{"formula": "TiCrIr2B2", "sg": "P-62m", "xc": "DFT (r2SCAN)", "relative change in magnetic moment per unit volumetric strain, (dM/M)/(dV/V)": 2.36, "bulk modulus of elasticity [GPa]": 266}